PET-MAD-S 1.6 (machine-learned potential) gives In₂Al₄As₅P (P3m1) a Hill shear modulus of 34.92 GPa, a Young's modulus (Voigt–Reuss–Hill average) of 88.97 GPa, a c11 of 115.1 GPa, a c12 of 46.62 GPa, a c13 of 31.61 GPa and a c33 of 140.4 GPa. PBEsol+D3 gives SrAl₂P₂ (P6₃/mmc) a Hill shear modulus of 44.56 GPa, a Young's modulus (Voigt–Reuss–Hill average) of 110.1 GPa, a c11 of 132.5 GPa, a c12 of 40.83 GPa, a c13 of 36.89 GPa and a c33 of 130.6 GPa.